Task: estimate the HSE06-D3(BJ)//r2SCAN+rVV10 result for the reaction GeH4(g) + Cl* → GeH3* + HCl(g) (exchange with a surface group; the two bonds swap partners) at a surface Ge atom on Cl-passivated Ge(001)-(2×1) (in-plane supercell area 2.56 nm²) (remark: not checked against measurements).
Answer: activation barrier from the adsorbed state 1.38 eV, ETS − E(separated reactants) 1.20 eV, reverse activation energy from the adsorbed products 1.42 eV and overall activation energy, largest rise from any state to a later one, with desorption included 1.38 eV

Task: estimate the HSE06-D3(BJ)//r2SCAN+rVV10 result for the etch step (*Ge)2(*GeH)Si(OH) + H2O(g) → (*Ge)2Si(OH)2 + *GeH2 (H2O breaking the Si-Ge dimer bond) on (2×1)-reconstructed Si0.5Ge0.5(100) surface with each dimer atom terminated by one hydrogen atom (reacting Si: initial d(Si-O) = 1.66 Å, d(Si-Ge) = 2.39, 2.39, 2.46 Å, 2.46 Å bond broken, 1.22 nm² supercell) (remark: r2SCAN+rVV10 missed its lab check on barriers; one random arrangement of the alloy).
Answer: energy barrier from the adsorbed reactants to the transition state 1.29 eV

Q: What does r2SCAN+rVV10 give for the etch step (*O)SiCl3 + HCl(g) → *OH + SiCl4(g) (HCl breaking the last Si-O back bond; once the site has reacted with 1 HCl) on α-quartz SiO2(0001) slab at a geminal hydroxyl coverage of 9.7 OH/nm² (A_cell = 1.44 nm²) (remark: this method missed its lab check on barriers; a higher saddle may lie on the way)?
A: The energy barrier from the adsorbed reactants to the transition state is 2.23 eV, the energy of the transition state with respect to the infinitely separated reactants is 1.85 eV and the reverse activation energy relative to the adsorbed products is 2.30 eV.

Task: estimate the r2SCAN+rVV10 result for the reaction N-AlMeCl* + H → N-AlMe* + HCl (ligand's removal by a hydrogen atom; following N-H* + AlMe2Cl → N-AlMeCl* + CH4; the grafted Al is bonded to one N and one NH2 of the surface) on AlN(10-10), with one NH2 on each top Al and one H on each top N (0.93 nm² cell) (remark: not checked against measurements; a lower path may exist; no saddle was found).
Answer: Ea (from the adsorbed state) 1.26 eV

Q: What does ωB97M-V//r2SCAN+rVV10 give for the ligand transfer F* + SiHCl3 → Cl* + SiHFCl2, which hands Cl to a top Zn atom (originally bonded to 4 F and 1 O) on fluorinated w-ZnO(10-10) (11.9 F/nm²) (1.34 nm² slab cell) (remark: r2SCAN+rVV10 missed its lab check on barriers; a higher saddle may lie on the way; the saddle covers only a later part of the step; the surface is metastable, as it has a lower form)?
A: The intrinsic activation energy (relative to the adsorbed reactant) is 0.43 eV and the ETS − E_separated reactants is -0.11 eV.

Q: What does HSE06-D3(BJ)//r2SCAN+rVV10 give for the etch step (*Si)2(*SiI)SiI + I(g) → Si-I-Si, with the radical bridging the two atoms whose bond has parted (I• breaking the Si-Si back bond) on Si(100)-(2×1), with one I on each dimer atom (1.18 nm² cell) (remark: this method missed its lab check on barriers; a higher saddle may lie on the way; a lower path may exist; includes the strain of a crowded layer; its electronic state is in doubt; semilocal DFT tends to lower or remove radicals' barriers; the saddle may be that of another motion)?
A: The intrinsic activation energy (relative to the adsorbed reactant) is 1.30 eV, the Ea,rev (from an intermediate) is 0.15 eV and the largest cumulative energy rise between any state and a later one on the reaction pathway is 1.30 eV.

Q: What does RPBE//r2SCAN+rVV10 give for the etch step *GaCl2 + *N + HF(g) + HF(g) → *GaCl2-F + *N-H + HF(g), where F is shared with Ga and Ga (HF splitting its H-F bond over GaCl2 and N, with a second HF as the proton's relay) on GaN(0001), with three Cl for every four top Ga atoms (1.05 nm² cell) (remark: not checked against measurements; a higher saddle may lie on the way; other bonds change too; the polar slab has an unscreened field; the saddle covers only a later part of the step)?
A: The intrinsic activation energy (relative to the adsorbed reactant) is 1.96 eV, the ETS − E_separated reactants is 2.25 eV and the overall energy barrier, desorption included (largest energy rise from any state to any later state) is 2.25 eV.